First-principles data

Formula; Space group; Theory; Result
Y6AuTe5; C2/m; r2SCAN+rVV10; "absorption of a small sphere in water (400 to 700 nm) 17 μm²/μm³; absorption of a small sphere in water (700 to 1350 nm) 9.9 μm²/μm³"
monoclinic Y2PtAu; P21/m; r2SCAN meta-GGA; "shear modulus 29.5 GPa; Young's modulus 80.6 GPa; Poisson ratio 0.37; density 10.3 g/cm³; hydrostatic bulk modulus 99.0 GPa; universal anisotropy index 0.59"
monoclinic Ge2SiS4; P21/c; r2SCAN+rVV10; "electrons per atom (filled shells, Ge 4s) 1.8; band centre from the valence band top (filled shells, Ge 4s) -5.89 eV; electrons per atom (filled shells, Ge 4p) 1.8; electrons per atom (filled shells, Si 3p) 2.2; electrons per atom (filled shells, S 3p) 4.5; band centre from the valence band top (filled shells, S 3p) -2.61 eV"
LuScO3; P63/mmc; HSE06 hybrid DFT; computed band gap 4.79 eV
tetragonal CaMnCuGe2; I-4m2; r2SCAN meta-GGA; states at the Fermi level 0.21 per eV per atom
Ruddlesden–Popper Li2SrNb2O7; I4/mmm; r2SCAN meta-GGA; "mean Bader charge (Li) 0.91 e; mean Bader charge (Sr) 1.64 e; mean Bader charge (Nb) 2.88 e; mean Bader charge (O) -1.32 e"
monoclinic CaMgAuAl; C2/m; r2SCAN meta-GGA; states at the Fermi level 0.39 per eV per atom
cubic VFeSb; -; r2SCAN meta-GGA; "reflectance (450 nm) 53 %; reflectance (550 nm) 46 %; reflectance (633 nm) 44 %; reflectance (650 nm) 43 %"
rhombohedral Hf5Sn2C3; R-3m; r2SCAN meta-GGA; "colour CIELAB (L*) 75; colour CIELAB (a*) -1; colour CIELAB (b*) 1; colour CIELAB (C*) 2"
rhombohedral Ba2PdPtGa6; R-3m; r2SCAN meta-GGA; volume 22.4 Å³/atom
monoclinic Zr4Ni2S; C2/m; r2SCAN meta-GGA; states at the Fermi level 0.61 per eV per atom
tetragonal Rh3CuGa4; I4/mmm; r2SCAN meta-GGA; "permittivity at 633 nm (ε1) -4.3; permittivity at 633 nm (ε2) 16"
trigonal Mn2PdO6; P-31m; r2SCAN+U+rVV10; computed least direct gap 2.25 eV
Na4Ba3As4; Immm; r2SCAN+rVV10; "electron density of states mass 1.5 m_e; effective density of conduction states at 300 K 4.5e+19 per cm³; distance to the next conduction band 1.15 eV; hole mass 0.55 m_e; hole density of states mass 0.80 m_e; effective density of valence states at 300 K 1.8e+19 per cm³"
monoclinic Ba3Rh2Sn4; C2/m; r2SCAN meta-GGA; states at the Fermi level 0.54 per eV per atom
orthorhombic BaIrGa3; Imma; r2SCAN meta-GGA; "shear modulus 41.0 GPa; Young's modulus 106 GPa; Poisson ratio 0.29; density 8.06 g/cm³; hydrostatic bulk modulus 83.9 GPa; universal anisotropy index 3.0"